Calculated properties

Calculations on F on O's site next to interstitial H in HfZrO4 (Pc) (polar orthorhombic phase, Hf and Zr in alternate (001) planes, charge -2, at a 3-fold site of O, C1 symmetry) with HSE06 at r2SCAN's lattice yield a shortest H–Zr bond length at the defect (96-site supercell, single k-point) of 1.917 Å and a F–Hf bond length at the defect (96-site supercell, single k-point) of 2.182 Å.